LAK on r²SCAN geometries run on amorphous InGaZnO4 generated with a cooling rate of 270 K/ps, Zn atom (bonded to 4 O; 3.70 Å from the defect) at an O vacancy (charge 0; the missing O was bonded to 1 In, 1 Ga and 2 Zn; nearest metals Zn at 1.8 Å, Ga at 1.9 Å, In at 2.0 Å, Zn at 2.5 Å and Zn at 3.7 Å) (remark: such values missed their lab check; a learned potential made the glass) finished: ⁶⁷Zn quadrupole coupling C_Q (eQV_zz/h) = 17.2 MHz